Computed values

A Se vacancy (charge -1; spin moment 1 μB; 1.6 Å into the monolayer WSe2 from the interface; nearest its centre are W at 2.4 Å, W at 2.4 Å and W at 2.6 Å) in a stack of amorphous HfO2 on monolayer WSe2 was studied in PBEsol on HSE06+D3(BJ) geometries (remark: atoms' shifts narrowly missed their lab check; one small model of the interface), where its initial-state Se 3d binding energy shift due to the defect, for a single atom 3.5 Å from the defect centre equals -0.52 eV, its initial-state O 1s binding energy shift due to the defect, for a single atom 3.5 Å from the defect centre equals -0.09 eV, its initial-state Hf 4f binding energy shift due to the defect, for a single atom 3.8 Å from the defect centre equals -0.11 eV, its defect-induced W 4f core-level binding energy shift (initial-state approximation, mean of 3 atoms at 4.1 Å from the defect centre) equals -0.26 eV and its initial-state O 1s binding energy shift due to the defect, for a single atom 4.2 Å from the defect centre equals -0.06 eV.